DFT (PBEsol) predicts that Zn substituting for Al (next to 6 Al, 5 Pt and 2 Rh) in RhPt3Al4 (R3) (1 in 16) has a density of states within about 0.4 eV of the Fermi energy of 0.423 states/eV per atom.

DFT (LDA) gives the neutral point defect N<sub>i</sub> in IrZrY (P31m) (27-atom simulation cell) a density of states within about 0.4 eV of the Fermi energy of 0.890 states/eV per atom.

HSE03 predicts that W<sub>3</sub>TaS<sub>7</sub>Te (P3m1) has a density of states within about 0.4 eV of the Fermi energy of 0.187 states/eV per atom.

DFT (PBEsol) gives the neutral point defect Vac<sub>Se</sub> (next to 1 Fe, 1 Ga and 2 V) in GaFeV<sub>3</sub>Se<sub>8</sub> (R3m) (26-atom simulation cell) a density of states within about 0.4 eV of the Fermi energy of 0.453 states/eV per atom, a spin polarization P close to the Fermi level of -3.71 %, a M<sub>tot</sub> per cell of 6.548 μB and a maximum atom-resolved spin moment of 1.435 μB.